LAK run on aluminum oxide (Al2O3) [C2/c, no. 15], (110) facet, t_film = 9.3 Å finished: E_vac − E_VBM = 8.09 eV
HSE06 run on magnesium manganese chloride (Mg2MnCl6), neutral antisite Mn on the Mg sublattice in a sheet, 27-atom simulation cell finished: E_vac − E_VBM = 7.96 eV
r²SCAN run on MnBiSe2Br, (001)-oriented slab, roughly 13 Å in thickness, outermost Bi sites occupied by Sb finished: E_vac − E_VBM = 4.75 eV
TM run on BaAu2SiSe4(001) [I222, no. 23], t_film = 4.1 Å finished: E_vac − E_VBM = 5.38 eV